PET-MAD-S 1.6 (machine-learned potential) run on BaSF [C2/m] finished: wavenumber of the lowest-lying optical phonon at the Brillouin zone centre (negative if imaginary) = 71.90 cm⁻¹
r²SCAN run on FePd [I41/amd], +0.5% biaxial strain in the (001) plane finished: V/N = 13.8 Å³ per atom
r²SCAN+rVV10 run on L12 Pt3Mn [Pm-3m], +1.6% biaxial strain in the (110) plane, other dimensions held finished: density of states within about 0.2 eV of the Fermi energy = 0.751 states/eV per atom, average electron speed at the Fermi level = 4.570 10⁵ m/s, spin polarization near the Fermi level = 19.23 %, highest spin magnetic moment among all atomic sites = 4.083 μ_B; vs experimental value: unstrained Pt3Mn (Cu3Au type, Pm-3m): ordered moment = 3.64 μB (for Mn)
r²SCAN run on Ag2SrBaPAs [Imm2] finished: mean bond length at the Ba site for 12-fold coordination = 3.405 Å
PET-OMat-S (machine-learned potential) run on MnTiF6 [Fm-3m] (remark: without LO-TO splitting) finished: ω_max(Γ) = 617 cm⁻¹
mBEEF run on Ba3BeN2Se [P4/mmm] finished: calculated minimum direct energy gap = 0.461 eV
r²SCAN run on TlHCl2 [R-3m] finished: V/N = 32.8 Å³ per atom
DFT-LDA run on In3AlO4Cl4 [Fmm2] finished: electron effective mass = 0.33 m₀
HSE run on InBiTa2O8 [P-1] finished: calculated energy gap = 4.47 eV
GFN1-xTB (tight binding) run on ordered BeSe0.5Te0.5 [I-42d] finished: C44 = 79.31 GPa, Poisson's ratio (Hill) = 0.206, longitudinal sound velocity vl (polycrystalline) = 5.889 km s⁻¹, transverse elastic wave velocity in the polycrystal = 3.585 km s⁻¹, Debye characteristic temperature from elastic data = 440.1 K
GGA-PBEsol run on Sc3Si [Pm-3m] finished: density of states within about 0.2 eV of the Fermi energy = 1.533 states/eV per atom, average electron speed at the Fermi level = 2.305 10⁵ m/s, direction-averaged Drude plasma frequency = 4.096 eV, orientation-averaged ρλ product = 8.905 10⁻¹⁶ Ω m²
r²SCAN run on NaO3 [P2_1], at 20 GPa (remark: doubtful: the cell's symmetry or starting geometry may have kept it from a lower structure) finished: lattice parameter a = 4.061 Å, cell length b = 3.185 Å, c = 5.889 Å, calculated density = 3.247 g/cm³, relative volume change = -30.08 %
HSE run on Y2AgF8 [C2/m] (remark: without LO-TO splitting) finished: ω_max(Γ) = 483 cm⁻¹
r²SCAN run on Hg3ZnTe4 [I-42m] finished: formation energy = -0.29 eV/atom
LDA (VWN) run on hexagonal TaB2 finished: density of states within about 0.4 eV of the Fermi energy = 0.332 states/eV per atom
PET-MAD-S 1.6 (machine-learned potential) run on hexagonal La2O3 [P-3m1], +3.6% shear strain between [1-100] and [0001] finished: E_strain = 3.432 meV per atom, τ = 1.923 GPa
GGA-PBEsol run on ordered Sr1.5Ca0.5Li [P4/mmm] (remark: without LO-TO splitting) finished: ω_max(Γ) = 230 cm⁻¹
GGA-PBEsol run on SrTiSi2O7 [Cmcm], -0.75% uniaxial strain along [001] (remark: without LO-TO splitting) finished: ω_max(Γ) = 1226 cm⁻¹
GGA-PBEsol run on FeAu2Sb [I4/mmm] (remark: not the ground state) finished: formation energy = 0.25 eV/atom
DFT-LDA run on SnLi2Na2O4 [C2/m], +3% uniaxial strain along [100], other dimensions held finished: E_strain = 4.027 meV per atom, uniaxial stress (tension positive) = 3.635 GPa
MACE-MPA-0 (machine-learned potential) run on Mo2WNb [P4/mmm] finished: C44 = 89.38 GPa, Poisson's ratio (Hill) = 0.325, longitudinal sound velocity vl (polycrystalline) = 6.212 km s⁻¹, transverse elastic wave velocity in the polycrystal = 3.162 km s⁻¹, Debye characteristic temperature from elastic data = 414.8 K
PET-OMAD-S (machine-learned potential) run on GaSrSb [P3m1] finished: formation energy = -0.63 eV/atom
PBEsol+DMFT run on V2W3C2N3 [P-6m2] finished: largest persistent d-electron local moment in the paramagnet = 0.076 μ_B, highest instantaneous on-site magnetic moment of the d electrons = 1.714 μ_B, mass enhancement factor = 1.077
GGA-PBEsol run on GaMgBa [P4/nmm] finished: calculated energy gap = 0.00 eV
HSE run on Na2PbBr4 [Cmmm] finished: calculated minimum direct energy gap = 4.274 eV
MACE-MPA-0 (machine-learned potential) run on LaYSbN2 [I4mm] (remark: doubtful: it relaxed to a cell whose proportions differ from the given one's by over 8%; without LO-TO splitting) finished: ω_max(Γ) = 443 cm⁻¹
r²SCAN run on Zn3CaMgO5 [Imm2] finished: calculated density = 4.422 g/cm³, mean NN distance = 2.005 Å, lattice parameter a = 3.330 Å, cell length b = 3.342 Å, c = 22.97 Å, average Ca-site bond length (4 nearest neighbors) = 2.202 Å
DFT-LDA run on InBPAs [Pmm2] finished: V/N = 18.2 Å³ per atom
PET-OMat-S (machine-learned potential) run on BaSrSi [P4_2/mmc] finished: C44 = 6.79 GPa, Poisson's ratio (Hill) = 0.284, longitudinal sound velocity vl (polycrystalline) = 3.381 km s⁻¹, transverse elastic wave velocity in the polycrystal = 1.856 km s⁻¹, Debye characteristic temperature from elastic data = 179.9 K
r²SCAN run on Ga3Sr3Ge2SbO14 [P321] finished: static εr = 13.1
SevenNet-l3i5 (machine-learned potential) run on Sc2O2Se [P-3m1], -2% uniaxial strain along [0001] (remark: without LO-TO splitting) finished: ω_max(Γ) = 492 cm⁻¹
PET-OMat-S (machine-learned potential) run on CuCo2Ti2 [Immm] finished: K0 = 155 GPa